Computed values

## fluorinated (-111) surface of monoclinic HfO2 with 18.3 F atoms per nm², In atom (in C2H6In; bonded to 2 C, and to 2 F of the surface) of reacted InMe3 (split into C2H6In (on F) and CH3 (on Hf)), coverage 0.76 per nm²
r2SCAN on r2SCAN+rVV10 geometries results
remark: the surface is metastable, as it has a lower form; other products may be lower
ground-state Bader charge of In: 1.41 e
Q_Bader of In (final state, incl. core-hole charge): 1.84 e
gain in QTAIM electron population of the adsorbate due to the core hole (exaggerates the charge transfer): 0.15

## rutile SnO2 in P42/mnm, hydrogen incorporated on the oxygen sublattice (HO), charge +1
HSE06 results
radial distance R of the 2 nearest Sn atoms from H: 2.11 Å
radial force constant kr between H and each of its 2 nearest Sn neighbours: -0.6 eV/Å²
distance between H and its 3rd closest Sn neighbor: 2.20 Å
H–Sn stretching force constant for the 3rd nearest Sn atom: -1.2 eV/Å²
distance between H and its nearest O neighbour: 2.53 Å
H–O stretching force constant for the nearest O atom: 2.6 eV/Å²

## (32-52) twin boundary in Mg-type Hf
r²SCAN results
remark: not checked against measurements; a lower structure may exist; the work of separation may be too high; may not be converged; may depend on the cell's size; the boundary is a wide layer
W_sep: 3.33 J/m2

## Si(100)(2×1)-H, one H atop each dimer atom, etch step (*Si)SiCl3 + HCl(g) → *SiH + SiCl4(g) (HCl breaking the last Si-Si back bond; once the site has reacted with 2 HCl), 1.18 nm² cell
HSE06-D3(BJ)//r2SCAN+rVV10 results
remark: r2SCAN+rVV10 missed its lab check on barriers; a lower path may exist; includes a rearrangement after desorption; other bonds change too
max_(i<j) (Ej − Ei) along the reaction path, including desorption: 2.32 eV

## 2H-MoS2 (P63/mmc) with As on 1% of the S sites (3.7×10²⁰ cm⁻³), bulk layered crystal, periodic array of neutral dopants, at the undoped r2SCAN+rVV10 lattice, site symmetry 3m
r2SCAN+rVV10 results
remark: not checked against measurements
average As nearest-neighbor distance: 2.542 Å
displacement of the As atom from its ideal lattice site: 0.19 Å
average bond length of the replaced host atom before doping: 2.405 Å

## 180° DW parallel to (11-20) in R3c LiNb0.500Ta0.500O3, the Y wall, one random arrangement of 220 sites
PBEsol on r2SCAN+rVV10 geometries results
remark: not checked against measurements
domain-wall energy: 103 mJ/m²
mean energy barrier for one-step propagation of a planar domain wall: 25 mJ/m²

## F at the coincidence boundary between W (001) and TiN (001), most stable site, one solute atom per 0.80 nm², matched at 8:9 surface cells, rotated by 45°, TiN strained by -0.2% and -0.2%
r²SCAN results
remark: an idealized interface, with no sites tried inside the TiN
nearest Ti neighbor distance of the F solute: 2.11 Å
nearest W neighbor distance of the F solute: 2.26 Å
nearest N neighbor distance of the F solute: 2.54 Å
Bader partial charge of the F impurity atom: -0.81 e
atomic volume of the F solute (Voronoi): 15.0 Å³

## bare Ru(0001), reaction Ru(tmm)(CO)3 → C7H5O3Ru* + H* (by C-H scission; Ru(tmm)(CO)3 = tricarbonyl(trimethylenemethane)ruthenium) at a full inhibitor layer of methanethiol (bound by MeSH → CH3S* + ½ H2; 6.3 per nm²), 1.57 nm² cell, gas at 10 Pa
transition-state theory on optB88-vdW//r2SCAN+rVV10 results
remark: not checked against measurements; an unconfirmed saddle; assumes that the H is carried off; the inhibitors move aside, over an unknown barrier; with estimated vibrations
base-10 logarithm of the per-site net rate in s⁻¹ at 150 °C, assuming no competing reactions: -23.6
base-10 logarithm of the per-site net rate in s⁻¹ at 250 °C, assuming no competing reactions: -19.4
base-10 logarithm of the per-site net rate in s⁻¹ at 350 °C, assuming no competing reactions: -16.4

## Si0.5Ge0.5(100)-(2×1) with H-capped dimers (one H per dimer atom) and adsorbed RuO4, coverage 0.82 per nm², intact
RPBE-D3//r2SCAN+rVV10 results
remark: not checked against measurements; the gap nearly closes, so it's sensitive to the cell and method; one random arrangement of the alloy; at best metastable, as a reacted form is lower in r2SCAN+rVV10; a bond of the surface opens
binding energy to the surface (negative if bound): -2.67 eV

## amorphous indium-gallium oxide (3:1 In:Ga), Ga atom (bonded to 4 O; 3.74 Å from the defect) at interstitial H (charge +1; as a hydroxyl; nearest metals In at 2.5 Å, In at 2.7 Å, In at 2.7 Å, In at 2.9 Å and In at 3.2 Å)
r²SCAN results
remark: such values missed their lab check; a learned potential made the glass
quadrupole interaction constant C_Q of the ⁷¹Ga nucleus: 16.4 MHz
ηQ: 0.77

## gas-phase reaction SnCl2(NCMe) → SnCl2 + MeCN, NCMe: acetonitrile
r2SCAN-D4//PBE0-D3(BJ) results
remark: not checked against measurements
enthalpy of bond dissociation at 298 K: 59.6 kJ/mol

## the reaction Hacac* → acac* + H* on Ru/Si-terminated CsCl-type RuSi(110), Hacac: acetylacetone (enol), acac: acetylacetonate
harmonic transition-state theory on rev-vdW-DF2 results
remark: this method missed its lab check on barriers
base-10 logarithm of the forward reaction rate constant in s⁻¹ at 200 °C: 9.0
base-10 logarithm of the forward reaction rate constant in s⁻¹ at 300 °C: 10.1
base-10 logarithm of the forward reaction rate constant in s⁻¹ at 400 °C: 10.8
common logarithm of the rate constant of the back reaction in s⁻¹ per site, at 300 °C and unit coverages: 7.1
reactive sticking coefficient at 300 °C (log10): -2.2

## gas-phase dissociation SiMe3(SMe) → SiMe3 + SMe
r2SCAN-D4//ωB97X-D3(BJ) results
remark: not checked against measurements
BDE at 0 K: 3.65 eV

## gas-phase ion-pair formation e⁻ + Zn(tBu) → Zn⁺ + tBu⁻ + e⁻
B2GP-PLYP-D3(BJ)//ωB97X-D3(BJ) results
remark: not checked against measurements
thermochemical threshold at 0 K: 9.70 eV

## O vacancy near the SiO2/Si0.5Ge0.5(001) interface, Si0.5Ge0.5 coherently strained to Si, 0.9 Å into the Si0.5Ge0.5 from interface 1, total charge 0, reaction: Si-Si + H2 → Si-H + H-Si
HISS results
remark: one path at one site in one model; the reactants have a lower arrangement; not checked against measurements
forward barrier height: 1.55 eV
reaction energy: -0.79 eV

## (0001) surface of β-Si3N4 with 6.0 OH and 6.0 NH groups per square nanometre, tetrakis(dimethylamido)hafnium adsorbed, 1.50 nm² cell
r2SCAN+rVV10 results
remark: not checked against measurements; the slab has a lower form
ΔE_ads for the molecularly adsorbed state (negative = stable): -1.04 eV

## N_O defect in a-In-Ga-Zn-O with a cation ratio of In:Ga:Zn = 4:1:1, mean over 3 sites with 4 In around the replaced O
HSE06 results
remark: a learned potential made the glass; not checked against measurements, and a related check on crystals missed; a single hole may be bound too weakly
donor level (1+/0) below Ec: 0.47 eV
donor level (1+/0) above Ev: 1.67 eV

## single Zr atom on freestanding pristine monolayer 1H-TaS2, at the transition state for passing through
rev-vdW-DF2 results
distortion energy of the sheet: 6.63 eV

## the aqueous equilibrium [CoCl(H2O)5]⁺ ⇌ [CoCl(OH)(H2O)3] + H2O + H⁺
PBE0-D3(BJ)/SMD//B3LYP-D4 with 12 explicit outer waters results
remark: the same calculation in ωB97M-V/SMD missed its lab check; the method's mean absolute error on like measurements is 2.2 log units
pKa value at 25 °C: 7.8

## splitting of adsorbed CH3C(CH3)CH3 into adsorbed CH3C(CH2)CH3 and one hydrogen adatom on the nitrogen-terminated (10-11) plane of epsilon-phase TaN
rev-vdW-DF2 results
remark: not checked against measurements
energy change of the surface reaction, each species adsorbed on its own: -1.21 eV

## bond cleavage in O3* to yield O2* and O* on Rh(111) with an acetylacetonate adlayer of 1.9 ligands nm⁻², 1.57 nm² cell, acac: acetylacetonate
rev-vdW-DF2 results
remark: this method missed its lab check on clean surfaces' barriers; the layer rearranges into a higher form than its reference, and a lower one may exist; no saddle, as the path falls straight to the products; a reactant or product has no intact minimum
maximum of the proposed path's energy profile (separately adsorbed products set to zero): 2.42 eV
barrier along the proposed path, relative to the gas-phase reactant: -2.86 eV

## reaction [TaO(C2H4NO2)(OH)2(H2O)] + C2H5NO2 ⇌ [TaO(C2H4NO2)2(OH)(H2O)] + H2O in aqueous solution, ligand, in any protonation state: glycinate
r2SCAN-D4/SMD//B3LYP-D4 with no outer waters results
remark: not checked against measurements, and ωB97M-V/SMD's mean absolute error on binding constants is 8.1 log units
logarithmic equilibrium constant log K at 25 °C: 1.2

## reaction ring-C6* → chain-C6* on Ni-terminated δ-Ni2Si(100) (axes b < a < c), chain-C6: a chain of bare carbon atoms, ring-C6: a ring of bare carbon atoms
harmonic transition-state theory on r2SCAN+rVV10//rev-vdW-DF2 results
remark: the same calculation in rev-vdW-DF2 missed its lab check on barriers
base-10 logarithm of the forward reaction rate constant in s⁻¹ at 200 °C: 10.5
base-10 logarithm of the forward reaction rate constant in s⁻¹ at 300 °C: 11.0
base-10 logarithm of the forward reaction rate constant in s⁻¹ at 400 °C: 11.3
log10 of the reverse rate constant in s⁻¹ at 300 °C: -4.8

## amorphous mixed oxide of indium, gallium and zinc in the atomic proportions 1:1:2, Zn atom (bonded to 4 O; 3.96 Å from the defect) at interstitial H (charge +1; as a hydroxyl; nearest metals Ga at 2.4 Å, Zn at 2.5 Å, Zn at 2.6 Å, Zn at 2.8 Å and Ga at 2.9 Å)
r²SCAN results
remark: such values missed their lab check; a learned potential made the glass
⁶⁷Zn quadrupolar coupling constant C_Q: -29.0 MHz
ηQ: 0.47

## perovskite-structured SrTiO3, (111) film clamped to the lattice of SrMoO3, space group Cc
DD-PBE0 on r2SCAN+rVV10 geometries results
remark: not checked against measurements; functionals give different space groups
calculated band-gap energy: 3.57 eV

## Ru dissolved interstitially in a-SiCN:H with 21% H, charge +4, Fermi level at mid-gap, mean over cells' lowest sites
r²SCAN results
remark: not checked against measurements; the glass is a bond-switching model; the guest binds to a flaw of the glass in some cells; the glass settled further in some cells; charge or spin leaves the guest in some cells
solution energy relative to bulk Ru: 8.04 eV
solution energy relative to an isolated Ru atom: 1.77 eV

## amorphous indium-gallium oxide (1:5 In:Ga), Ga atom (bonded to 4 O; 1.72 Å from the defect) at an O vacancy (charge +2; the missing O was bonded to 3 Ga; nearest metals Ga at 1.7 Å, Ga at 2.1 Å, Ga at 2.2 Å, Ga at 2.4 Å and Ga at 3.2 Å)
HSE06 on r2SCAN geometries results
remark: such values missed their lab check; a learned potential made the glass
quadrupole interaction constant C_Q of the ⁷¹Ga nucleus: -17.3 MHz

## bare GaAs(110) following chlorine adsorption, 13.3 × 10¹⁴ cm⁻² Cl added, 1.35 nm² cell
r2SCAN+rVV10 results
remark: a rebuilt layer, which a real surface needn't reach
pre-modification mean Bader charge of surface As that becomes bonded to 1 added Cl: -0.63 e
average Bader charge on surface As atoms with 1 added Cl, after surface modification: 0.42 e
average initial length of the As–Ga back bonds left unbroken by the modification, for surface As atoms that bond to 1 added Cl: 2.471 Å
mean bond distance from surface As carrying 1 added Cl to its back-bonded Ga neighbors, intact bonds, after modification: 2.536 Å

## dissociative electron ionisation of isolated Cu(OH)2 (products: Cu(OH), OH⁺, 2 e⁻)
r2SCAN-D4//ωB97X-D3(BJ) results
remark: not checked against measurements; the double hybrid and the other functionals disagree
thermochemical threshold at 0 K: 16.44 eV

## substitutional Mo on one Si site 5.1 Å below the Si-terminated PtSi(011) surface, axes b < a < c
rev-vdW-DF2 results
vertical position of Mo above the clean surface's outermost atoms: -4.98 Å
Mo displacement from the ideal lattice site: 0.48 Å
nearest Mo–Pt separation: 2.54 Å
nearest Mo–Si separation: 2.56 Å
Bader charge on Mo: 0.86 e
maximum host-atom displacement: 0.61 Å

## the product complex of the gas-phase reaction Al(CH3CH(CH3)O)(CH3)2 + Si(OH)(OSiH3)3 → Al(CH3)2(OH) + Si(OSiH3)3(OCH(CH3)2), singlet; second reactant: a molecular model of a lone silanol; surface modeled: silica
ωB97X-D3(BJ) results
Al-O bond length (bond that breaks during the reaction): 1.95 Å
Mayer bond order of the reaction's scissile Al–O bond: 0.46
Si-O bond length (bond that breaks during the reaction): 2.83 Å
Mayer bond order of the reaction's scissile Si–O bond: 0.00
d(Al–O) for the bond formed by the reaction: 1.77 Å
Mayer bond order for the aluminum–oxygen bond established in the course of the reaction: 0.88

## a-Ta2O5 (4.7 OH/nm²), reaction MoCl5 → MoCl4* + Cl* at a full inhibitor layer of butanethiol (bound by BuSH + OH* → C4H9S* + H2O; 3.1 per nm²), 1.27 nm² cell, gas at 10 Pa
transition-state theory on r2SCAN+rVV10 results
remark: not checked against measurements; an unconfirmed saddle; one patch of a glass that a learned potential made; other bonds change too; the product can fall back, so it assumes a further step that takes 1 s; the slab has a lower form; with estimated vibrations
base-10 logarithm of the per-site net rate in s⁻¹ at 250 °C, assuming no competing reactions: -5.2
base-10 logarithm of the per-site net rate in s⁻¹ at 400 °C, assuming no competing reactions: -6.9
base-10 logarithm of the per-site net rate in s⁻¹ at 550 °C, assuming no competing reactions: -8.0